{"compound": "the reaction CH3CH2CH2* → CH3CH2CH* + H* on Al/Cu-terminated θ-CuAl2(101)", "method": "rev-vdW-DF2", "remark": "this method missed its lab check", "activation barrier relative to the adsorbed reactant [eV]": 1.28}
{"compound": "the reaction Al(N(CH3)2)3Cl* → Al(N(CH3)2)2Cl* + N(CH3)2* on Al-terminated NiAl(100)", "method": "RPBE//rev-vdW-DF2", "activation barrier relative to the adsorbed reactant [eV]": 0.70}
{"compound": "elementary step CH3OH* → CH3O* + H* on Mo(321) precovered with 2.4 cyclopentadienyl groups per nm²", "system": "lateral cell area: 1.67 nm²", "method": "RPBE//rev-vdW-DF2", "remark": "the layer has a lower arrangement that the search missed; the reactant is unbound in this method, so this means little", "activation barrier relative to the adsorbed reactant [eV]": 0.41}
{"compound": "the reaction SiCl3* → SiCl2* + Cl* on Ni-terminated δ-Ni2Si(100) (axes b < a < c) precovered with 13.4 Si per nm²", "system": "1.05 nm² cell", "method": "r²SCAN+rVV10//rev-vdW-DF2", "remark": "the same calculation in rev-vdW-DF2 missed its lab check on clean surfaces' barriers; the surface itself rearranges; the barrier may be too high, as the path starts above the reactants' lowest state; the saddle has no imaginary mode on a rigid slab", "activation barrier relative to the adsorbed reactant [eV]": 0.73}
{"compound": "the reaction SiBrI3* → SiI3* + Br* on Mo/Si-terminated tetragonal MoSi2(110)", "method": "optB88-vdW//rev-vdW-DF2", "remark": "the same calculation in rev-vdW-DF2 missed its lab check; the barrier may be too low, as DFT didn't follow the whole path", "activation barrier relative to the adsorbed reactant [eV]": 0.36, "transition-state level on the energy profile, with the gas-phase reactant as zero [eV]": -2.83}
{"compound": "reaction Rh(acac)(cod)* → Rh(cod)* + acac* on Rh(211) precovered with 1.1 acac per nm²", "system": "1.78 nm² cell, acac: acetylacetonate, cod: 1,5-cyclooctadiene", "method": "RPBE//rev-vdW-DF2", "remark": "the barrier may be far too high, as the path may not begin at the reactant's lowest pose; the reactant is unbound in this method, so this means little", "activation barrier relative to the adsorbed reactant [eV]": 1.41}
{"compound": "fragmentation of surface-bound RuH2(PF3)4 into surface-bound RuH2(PF3)3 and PF3 on aluminum-terminated RuAl(100) with 14.9 predeposited aluminum atoms per square nanometer", "system": "lateral cell area: 1.61 nm²", "method": "RPBE//rev-vdW-DF2", "remark": "the layer is metastable; the reactant is unbound in this method, so this means little", "activation barrier relative to the adsorbed reactant [eV]": 0.67}
{"compound": "elementary step NH3* → NH2* + H* on RuSi(110) (CsCl structure, Ru/Si termination) precovered with 10.3 Si nm⁻²", "system": "lateral cell area: 0.97 nm²", "method": "RPBE//rev-vdW-DF2", "activation barrier relative to the adsorbed reactant [eV]": 0.30, "reverse reaction barrier with respect to separately adsorbed products [eV]": 0.73, "transition-state level on the energy profile, with the gas-phase reactant as zero [eV]": 0.10, "transition-state energy relative to that on the clean surface, both referenced to the gas phase [eV]": -0.86}
{"compound": "SiCl3OH* → SiCl3* + OH* on tetragonal WSi2(112) (Si-terminated) with 12.9 O/nm² preadsorbed", "system": "lateral cell area: 1.24 nm²", "method": "rev-vdW-DF2", "remark": "this method missed its lab check on clean surfaces' barriers; the surface itself rearranges; it may split as it lands; may include a further rebuilding of the surface; only an estimate, as no saddle converged", "activation barrier relative to the adsorbed reactant [eV]": 1.82}
{"compound": "reaction Ti(N(CH3)2)2(HCl)N* → Ti(N(CH3)2)2N* + HCl* on N/Ti-terminated TiN(100)", "method": "r²SCAN+rVV10//rev-vdW-DF2", "remark": "the same calculation in rev-vdW-DF2 missed its lab check; only an estimate, as no saddle converged; a reactant or product has no intact minimum", "activation barrier relative to the adsorbed reactant [eV]": 0.59}
{"compound": "the reaction IrF6* → IrF5* + F* on Ir(111) precovered with 5.8 CO per nm²", "system": "1.03 nm² cell", "method": "optB88-vdW//rev-vdW-DF2", "remark": "the same calculation in rev-vdW-DF2 missed its lab check on clean surfaces' barriers", "activation barrier relative to the adsorbed reactant [eV]": 0.11, "transition-state level on the energy profile, with the gas-phase reactant as zero [eV]": -2.40}
{"compound": "the reaction SiH3CH3* → SiH2CH3* + H* on Si-terminated Mo3Si(110) precovered with 7.4 CH3 per nm²", "system": "1.35 nm² cell", "method": "rev-vdW-DF2", "remark": "this method missed its lab check on clean surfaces' barriers; the layer rearranges into a higher form than its reference, and a lower one may exist; the layer has a lower arrangement that the search missed", "activation barrier relative to the adsorbed reactant [eV]": 0.25}
{"compound": "Ru(CH2CHCHCH2)(CO)3* → Ru(CH2CHCHCH2)(CO)2* + CO* on Ru(0001) with 7.5 CO/nm² preadsorbed", "system": "lateral cell area: 1.59 nm²", "method": "r²SCAN+rVV10//rev-vdW-DF2", "remark": "the same calculation in rev-vdW-DF2 missed its lab check on clean surfaces' barriers; the saddle has no imaginary mode on a rigid slab", "activation barrier relative to the adsorbed reactant [eV]": 0.04, "transition-state level on the energy profile, with the gas-phase reactant as zero [eV]": -3.70}
{"compound": "the reaction Hf(HF)(NH)F* → Hf(NH)F* + HF* on Hf/N-terminated HfN(100)", "method": "rev-vdW-DF2", "remark": "this method missed its lab check; freeing the products takes more than this barrier; a reactant or product has no intact minimum", "activation barrier relative to the adsorbed reactant [eV]": 0.28}
{"compound": "the reaction SiH3SiHSiH2* → SiH3SiH* + SiH2* on Co/Si-terminated CoSi2(110)", "method": "RPBE//rev-vdW-DF2", "remark": "the saddle has no imaginary mode on a rigid slab; the barrier may be too low, as DFT didn't follow the whole path", "activation barrier relative to the adsorbed reactant [eV]": 0.28}
{"compound": "elementary step SiH2Cl2(ads) → SiH2Cl(ads) + Cl(ads) on NiSi(111) terminated by both Ni and Si, at a 1-dimethylamino-2-propoxide precoverage of 1.9 nm⁻²", "system": "1.54 nm² cell, dmap: 1-dimethylamino-2-propoxide", "method": "rev-vdW-DF2", "remark": "this method missed its lab check on clean surfaces' barriers; an adsorbed state may be short-lived; only a state on top of the layer, and a chemisorbed one may have been missed; the layer has a lower arrangement that the search missed; the barrier may be too high, as the path starts above the reactants' lowest state; only an estimate, as no saddle converged", "activation barrier relative to the adsorbed reactant [eV]": 0.51}
{"compound": "reaction tmm* → CH2C(CH)CH2* + H* on Al/Cu-terminated η2-CuAl(001) (axes b < c < a)", "system": "tmm: trimethylenemethane", "method": "RPBE//rev-vdW-DF2", "activation barrier relative to the adsorbed reactant [eV]": 2.03}
{"compound": "dissociation of adsorbed CH3NCH2 to adsorbed CH3NCH and H on Sc/Si-terminated ScSi(010) (unit cell with c < a < b)", "method": "r²SCAN+rVV10//rev-vdW-DF2", "remark": "the same calculation in rev-vdW-DF2 missed its lab check", "activation barrier relative to the adsorbed reactant [eV]": 0.80, "transition-state level on the energy profile, with the gas-phase reactant as zero [eV]": -1.05}
{"compound": "reaction iPr-amd* → CH3CH(CH3)NCCH3* + CH3CH(CH3)N* on Al-terminated Ni2Al3(10-11)", "system": "iPr-amd: N,N'-diisopropylacetamidinate", "method": "optB88-vdW//rev-vdW-DF2", "remark": "the same calculation in rev-vdW-DF2 missed its lab check", "activation barrier relative to the adsorbed reactant [eV]": 0.48}
{"compound": "bond scission in adsorbed SiHOCH(CH3)2 yielding SiOCH(CH3)2* + H* on the Si/Ti-terminated (131) plane of the C54 polymorph of TiSi2 (Miller indices for a < b < c)", "method": "optB88-vdW//rev-vdW-DF2", "remark": "the same calculation in rev-vdW-DF2 missed its lab check", "activation barrier relative to the adsorbed reactant [eV]": 0.56}
{"compound": "surface reaction Al(C2H5)Br* → AlBr* + C2H5* over Al-terminated D0_23-ZrAl3(110)", "method": "r²SCAN+rVV10//rev-vdW-DF2", "remark": "the same calculation in rev-vdW-DF2 missed its lab check", "activation barrier relative to the adsorbed reactant [eV]": 0.40}
{"compound": "reaction Al(C2H5)3* → Al(C2H5)2* + C2H5* on Al/Sc-terminated Al3Sc(111) precovered with 2.5 acac per nm²", "system": "2.03 nm² cell, acac: acetylacetonate", "method": "r²SCAN+rVV10//rev-vdW-DF2", "remark": "the same calculation in rev-vdW-DF2 missed its lab check on clean surfaces' barriers; the layer rearranges into a higher form than its reference, and a lower one may exist", "activation barrier relative to the adsorbed reactant [eV]": 0.67}
{"compound": "reaction Ta(NH3)Cp2* → Ta(NH3)(Cp)* + (Cp)* on N-terminated ε-TaN(10-11)", "method": "r²SCAN+rVV10//rev-vdW-DF2", "remark": "the same calculation in rev-vdW-DF2 missed its lab check; a much lower path may exist; an earlier saddle may be higher; only an estimate, as no saddle converged", "activation barrier relative to the adsorbed reactant [eV]": 1.34}
{"compound": "H2O2* → OOH* + H* on Pt(111)", "method": "RPBE//rev-vdW-DF2", "activation barrier relative to the adsorbed reactant [eV]": 0.76, "transition-state level on the energy profile, with the gas-phase reactant as zero [eV]": 0.81}